Task: estimate the r2SCAN meta-GGA result for In2Ga3AlAs6 in C2 (C2 chemical order, 36% hetero-pairs).
Answer: energy of formation -0.44 eV/atom

Task: estimate the revTPSS result for tetragonal calcium titanate (remark: doubtful: it includes the strain energy of another functional's geometry).
Answer: energy of formation -3.17 eV/atom
In experiments on CaTiO3 (perovskite, Pnma), the formation enthalpy is -397 kcal/mol (298 K).

Q: What does DFT-LDA give for CdHgSeTe in P4/nmm (remark: doubtful: it includes the strain energy of another functional's geometry)?
A: The energy of formation is -0.22 eV/atom.

Task: estimate the r2SCAN meta-GGA result for VPd in P4/mmm.
Answer: energy of formation -0.20 eV/atom